DFT results

Task: estimate the PET-OMat-S (machine-learned potential) result for Nb3Ru4Ti (space group I4/mmm).
Answer: G_VRH 71.54 GPa, Hill-averaged Young's modulus 193.6 GPa, C11 309.0 GPa, C12 178.8 GPa, C13 177.9 GPa and C33 293.8 GPa